r2SCAN+U predicts that monoclinic titanium(III) oxyfluoride in P2/m has a ⟨q_Bader⟩(Ti) of 2.10 e, a ⟨q_Bader⟩(O) of -1.34 e and a ⟨q_Bader⟩(F) of -0.76 e.
r²SCAN predicts that Sc4MgAg in P4/mmm has a ⟨q_Bader⟩(Mg) of -0.71 e and a ⟨q_Bader⟩(Ag) of -1.70 e.